Computed values

Compound & Symmetry & Theory & Formation energy [eV per atom] \\
\hline
K$_{12}$BaY$_{13}$SbS$_{25}$ & P1 & r²SCAN & -2.2 \\
Ba$_3$Au$_2$Se$_2$ & I2$_1$3 & r²SCAN & -1.5 \\
SrY$_2$Ga$_2$O$_5$S$_2$ & I4/mmm & r2SCAN+rVV10 & -2.7 \\
LiSr$_2$AlSb$_2$Se & P2/m & r²SCAN & -1.3 \\
NbCo$_5$ & P4/mmm & r²SCAN & 0.0 \\
La$_6$Nd$_4$Ir$_{23}$ & P$\bar{3}$m1 & r²SCAN & -0.7 \\
Ca$_3$ErSc$_7$ThO$_{16}$ & P2$_1$ & r²SCAN & -3.6 \\
La$_4$NiRu$_2$Si & Pm & r2SCAN+rVV10 & -0.4 \\
Pr$_{32}$RuBi$_{15}$Sb$_{15}$Te & Pm$\bar{3}$m & r2SCAN+rVV10 & -1.3 \\
KNaNi2Rh2AlSi3 & P4mm & r2SCAN+rVV10 & -0.4 \\
Bi12RhTa2ReO28 & P1 & HSE & -1.4 \\
Ti$_6$AgHg & Pm$\bar{3}$ & r2SCAN+rVV10 & -0.1 \\
Zr$_{24}$Au$_{10}$C$_{12}$PS & P2$_1$/m & r²SCAN & -0.9 \\
Ba6Ge3B4N4 & Pm & r2SCAN+rVV10 & -0.9 \\
BaIrZn & P4/nmm & r²SCAN & -0.2 \\
Ca$_4$CdO$_5$ & I4/m & HSEsol & -2.7 \\